Calculated properties

| formula | symmetry | method | remark | result |
|---|---|---|---|---|
| CuGaGeS4 (110) | #82 | r2SCAN | may be polar | surface energy 0.70 J/m² |
| RbLaO2 | #166 | r2SCANh | - | static dielectric constant ε0 18.2 |
| Pb2OSe | #11 | r2SCAN | - | high-frequency dielectric constant ε∞ (r2SCAN) 7.91 |
| ordered GeTe0.875S0.125 | #160 | r2SCAN+rVV10 | - | E_form -0.05 eV/atom |
| Sc3CrO6 | #148 | Boltzmann equation in the hybrid HSE06 | - | relative weight of the Wigner coherence term in κ_lat at 300 K (BTE with the HSE06 hybrid functional) 3.87 %; average phonon linewidth as a percentage of frequency at 300 K from a BTE calculation at the HSE06 level 0.97 % |
| Na2PdC2 | #164 | r2SCAN | - | shear modulus of elasticity 21 GPa; tensile modulus 56 GPa |
| CsCl-type PtAl | - | r2SCAN | - | rms group velocity of electrons at the Fermi energy 11.08 10⁵ m/s; ωp,a 8.26 eV; Drude plasma frequency for E ∥ b 8.26 eV; intraband plasma frequency for c-axis polarisation 8.26 eV |
| Heusler Ni2MnSn | #225 | G0W0 from PBEsol | - | τe at 2 eV (G₀W₀, PBEsol starting point) 2.7 fs; inelastic mean free path λ for electrons at 2 eV from one-shot GW with a PBEsol starting point 1.4 nm; inelastic mean free path λ for electrons at 5 eV from one-shot GW with a PBEsol starting point 1.5 nm; τh at 2 eV (G₀W₀, PBEsol starting point) 2.6 fs; hole inelastic mean free path at 2 eV (G0W0 on top of PBEsol) 0.3 nm; λ_maj/λ_min for 2 eV electrons (G0W0/PBEsol) 7.0 |